DFT results

Task: estimate the r²SCAN+D3(BJ) result for a neutral Ge antisite on the Ti site (14-fold site) in Ge2 Ir1 Ti6 [P6̄2m] (relative to the pure elements, supercell of 27 atoms).
Answer: defect formation energy 0.5 eV

Q: What does HSE06 give for the C1 K2 N2 (100) surface [C2/m] (5.4 Å thick)?
A: The ionization potential is 3.2 eV.

Task: estimate the PBEsol result for Hf8Sn [I4/mmm].
Answer: formation energy per atom -0.1 eV per atom

Q: What does HSEsol give for the Ir8 V1 (100) surface [I4/mmm] (8.1 Å thick)?
A: The computed band gap Eg is 0.0 eV.

Q: What does HISS give for the L12 CrPt₃ (311) surface [Pm3̄m] (4.7 Å thick) (remark: doubtful: it includes the strain energy of another functional's geometry)?
A: The surface energy is 2.1 J/m^2.

Q: What does PBEsol give for the Ga1 Mg2 (0001) surface [P6₃/mmc] (7.2 Å thick)?
A: The surface energy is 0.7 J/m^2.

Task: estimate the SevenNet-l3i5 (machine-learned potential) result for the Ba1 S1 Se2 (100) surface [P4̄2₁m] (14.1 Å thick).
Answer: surface energy 0.2 J/m^2

Q: What does HSE06 give for a neutral Sn vacancy in Au1 C2 Sn1 Zr4 [P6̄m2] (relative to the pure elements, supercell of 32 atoms) (remark: doubtful: it includes the strain energy of another functional's geometry)?
A: The defect formation energy is 2.9 eV.

Q: What does PBEsol give for a neutral Ga vacancy (site 3 of 4) in Ga4 In1 N5 [Cm] (30 atoms per supercell)?
A: The cell spin magnetic moment is 3 μB and the maximum spin magnetic moment on a single atom is 0.514 μB.

Q: What does r2SCAN give for Ge substituting for Sn in Cu2ZnSnS4 [P-42c] (1 in 4)?
A: The computed largest energy gap near the Fermi level is 0.569 eV and the computed energy gap between occupied and unoccupied states is 0.569 eV.

Task: estimate the r²SCAN+rVV10 result for Si-site Au in modified spinel Zn₂SiO₄ (sublattice concentration 1/4) (remark: doubtful: it includes the strain energy of another functional's geometry).
Answer: substitutional energy 11.4 eV

Task: estimate the r2SCAN result for As substituting for Si (8-fold site) in LaRh6Si4 [P-6m2] (1 in 12).
Answer: substitutional energy 0.5 eV

Q: What does r2SCAN give for the Cs1 Li2 Sb1 (100) surface [Pmmn] (9.5 Å thick)?
A: The electron affinity χ is 1.9 eV.

Q: What does r2SCAN give for Se-site P (site 4 of 4) in 6R-TaSe₂ (25% P doping)?
A: The DOS near EF (about ±0.4 eV) is 0.387 states/eV per atom.

Q: What does PET-OMat-S (machine-learned potential) give for Ag3 Au3 In5 Pd3 Sn1 [R3]?
A: The formation energy per atom is -0.2 eV per atom.

Task: estimate the HSE06 result for Cu-site Pb in chalcopyrite CuGaTe₂ (sublattice concentration 1/8).
Answer: computed largest energy gap near the Fermi level 0.530 eV and computed energy gap between occupied and unoccupied states 0.000 eV
As measured, undoped CuGaTe2 (chalcopyrite, I-42d) has a band gap of 1.23 eV.

Q: What does PBEsol give for Ge-site B in clinoenstatite-type MgGeO₃ (sublattice concentration 1/8)?
A: The substitutional energy is 0.6 eV.

Q: What does SevenNet-0 (machine-learned potential) give for Ni1 Zr3 [Cmcm]?
A: The bulk modulus K is 111 GPa.

Task: estimate the r2SCAN result for a (100)-oriented film of C5 Ta3 V2 (t_film ≈ 9 Å, surface ∥ parent {211}_cubic, outermost Ta → W).
Answer: E_vac − EF 4.5 eV

Task: estimate the PET-OMat-S (machine-learned potential) result for the (100) surface of Fe4CoPdNi2 [I4mm] (3.6 Å film).
Answer: surface energy 2.2 J/m^2

Task: estimate the HSE06 result for F1 H1 Mg4 N2 [Imma].
Answer: formation energy per atom -1.2 eV per atom

Q: What does PBEsol give for Zn-site Li in Nb1 Pt9 Zn2 [P4/mmm] (sublattice concentration 1/4)?
A: The DOS near EF (about ±0.4 eV) is 0.634 states/eV per atom.

Task: estimate the HISS result for a (100)-oriented film of Pd2 Sn1 Ti1 (approximately 8 Å in thickness, {110}-oriented with respect to the parent tetragonal axes).
Answer: computed band gap Eg 0.0 eV

Task: estimate the PBEsol result for the V2 W1 (101̄0) surface [P3̄m1] (11.0 Å thick).
Answer: E_vac − EF 4.0 eV

Task: estimate the r2SCAN result for a neutral H interstitial in La7Ir3 [P63mc] (40-atom cell).
Answer: largest displacement of a host atom 0.041 Å

Task: estimate the HSE06 result for the Mg1 Pb1 Se3 Sn1 (112̄0) surface [P3m1] (4.1 Å thick).
Answer: ionization potential 5.5 eV

Q: What does MGGAC give for Ag1 Cd1 Li1 S2 Se2 Si1 [P1]?
A: The median energy of optical transitions is 6.943 eV.

Task: estimate the r²SCAN+D3(BJ) result for Sc-site Al in wolframite-type ScNbO₄ [P2/c] (sublattice concentration 1/4).
Answer: substitutional energy 2.1 eV

Task: estimate the r²SCAN+rVV10 result for Ni2 Ta1 Te2 [Pnma].
Answer: formation energy per atom -0.4 eV per atom

Task: estimate the HSE06 result for the Br1 Ca2 H3 (112̄0) surface [P3̄m1] (11.6 Å thick).
Answer: computed band gap Eg 2.9 eV

Q: What does PBEsol give for Y6AsBi2Sb3 [C2]?
A: The formation energy per atom is -1.2 eV per atom.

Task: estimate the WC result for AlB2-type TiB2 [P6/mmm].
Answer: DOS near EF (about ±0.4 eV) 0.139 states/eV per atom